Compound  Case  Functional  Remark  Peak cross-section of the O K-edge absorption (1st of 2 peaks) [Mb]  Peak cross-section of the O K-edge absorption (2nd of 2 peaks) [Mb]
amorphous InGaZnO4  O atom (neighbours Ga at 1.95 Å (which has 4 O), Zn at 2.11 Å (4 O), Zn at 2.17 Å (5 O), In at 2.20 Å (5 O); 2.24 Å from the defect) at an O vacancy (charge +2; the missing O was bonded to 1 In, 1 Ga and 2 Zn; nearest metals Zn at 1.9 Å, Ga at 2.4 Å, Zn at 2.5 Å, In at 2.6 Å and Ga at 3.4 Å), 1 eV broadening, energy scale calibrated to ZnO's measured peak  LAK with a full core hole on r2SCAN geometries  not checked against measurements; a learned potential made the glass; includes a lasting rearrangement of the glass  1.39  0.39